| formula | space group | system | functional | surface energy [J m⁻²] |
|---|---|---|---|---|
| Nb5Ge3 | I4/mcm | (211) surface | DFT (r2SCAN) | 2.1 |